First-principles data

compound & space group & case & theory & remark & effective mass of electrons [mₑ] \\
\hline
CsCdCoH$_{6}$ & P312 & at 6 gigapascals & MN12-L & doubtful & 1.16 \\